Calculated properties

Si: silicon with 2 O and 1 S added, and 1 Si removed, in charge state +2, structure bd18d5 by PBEsol => net change in energy since the start -0.66 eV
HfO2: monoclinic HfO2 with 1 F, 1 La and 1 O added, and 1 Hf removed, in charge state −2, structure aca6ce by r2SCAN => net change in energy since the start 0.34 eV
Al2O3: α-Al2O3 with 2 C, 1 O and 1 Si added, and 3 Al removed, in charge state +1, structure 3580c2 by PBEsol => net change in energy since the start -8.27 eV
SiC: 4H-SiC with 3 C added, in charge state +1, structure 5bd7b3 by PBEsol => net change in energy since the start -0.45 eV
MgO: MgO with 1 B, 1 O and 2 H added, and 2 Mg removed, in charge state −1, structure 0c2d95 by PBEsol => net change in energy since the start -7.65 eV
BN: monolayer hexagonal BN with 2 N removed, structure 64fdb4 by PBEsol => net change in energy since the start 3.24 eV
GaN: GaN with 2 Mg added, and 2 Ga and 1 N removed, in charge state −1, structure fe4d40 by r2SCAN => net change in energy since the start -0.58 eV
Cu: the Cu(111) surface with 2 C and 2 O added, and 1 Cu removed, structure 09bccd by r2SCAN => net change in energy since the start -2.10 eV
In2O3: In2O3 with 2 Ga, 1 O and 1 Si added, and 3 In removed, in charge state −1, structure f582bc by r2SCAN => net change in energy since the start -0.55 eV
AlN: AlN with 1 C and 3 O added, and 1 Al and 2 N removed, in charge state −1, structure 9ed55f by r2SCAN => net change in energy since the start -7.74 eV
SiO2: α-quartz with 2 N and 1 O added, structure d787f5 by PBEsol => net change in energy since the start -8.10 eV
C: diamond with 1 S, 2 Si and 1 H added, and 3 C removed, in charge state −1, structure 78d255 by r2SCAN => net change in energy since the start -0.98 eV